Computed values

GGA-PBEsol gives rhombohedral ordered Cs0.5K0.5Ga0.5In0.5Cl3 (space group R3, rhombohedral) a heat of formation of -1.46 eV atom⁻¹.
GGA-PBEsol gives orthorhombic V6AlSn (space group Amm2, orthorhombic) a heat of formation of -0.11 eV atom⁻¹.
DFT-LDA predicts that rhombohedral Ag8SF6 (space group R-3, rhombohedral) (remark: doubtful: it includes the strain energy of another functional's geometry) has a heat of formation of -0.84 eV atom⁻¹.
r²SCAN gives trigonal SrMgAg2Zn2 (space group P-3m1, trigonal) a heat of formation of -0.22 eV atom⁻¹.
PET-OMat-S (machine-learned potential) predicts that cubic Y3Ga (space group Pm-3m, cubic) has a heat of formation of -0.24 eV atom⁻¹.
LAK gives GeSi3 (space group I-42d) a heat of formation of 0.02 eV atom⁻¹.
r2SCAN+D3(BJ) gives triclinic Sc2AsPS8 (space group P1, triclinic) a heat of formation of -1.08 eV atom⁻¹.
GGA-PBEsol predicts that tetragonal YAgAu2 (space group P4/mmm, tetragonal) has a heat of formation of -0.45 eV atom⁻¹.